First-principles data

optB86b-vdW predicts that HfZrS3Te in P3m1 has a V/N of 24.0 Å3/atom.